DFT results

1. rocksalt ZrN: LDA DOS near E<sub>F</sub> (about ±0.2 eV) 0.322 states/eV per atom, average Fermi velocity 10.45 10⁵ m/s, Hill shear modulus 166.9 GPa, E<sub>VRH</sub> 418.9 GPa, stiffness matrix element C11 622.4 GPa, stiffness matrix element C12 115.3 GPa; vs expt.: shear modulus = 153 GPa (rock salt, average shear modulus), Young's modulus = 510 GPa (fcc), C11 = 471 GPa (rock salt), C12 = 88 GPa (rock salt)
2. LiAg<sub>2</sub>Cd [#225]: PBE DOS near E<sub>F</sub> (about ±0.2 eV) 0.292 states/eV per atom, average Fermi velocity 12.11 10⁵ m/s
3. Sn3SiGe2 [Imm2], -2% biaxial strain in the (001) plane: r²SCAN (remark: doubtful) DOS near E<sub>F</sub> (about ±0.2 eV) 0.052 states/eV per atom
4. Zr<sub>4</sub>C<sub>3</sub>N [#221]: PBE DOS near E<sub>F</sub> (about ±0.2 eV) 0.199 states/eV per atom, Hill shear modulus 173.3 GPa, E<sub>VRH</sub> 415.7 GPa, stiffness matrix element C11 482.8 GPa, stiffness matrix element C12 104.5 GPa, stiffness matrix element C44 163.4 GPa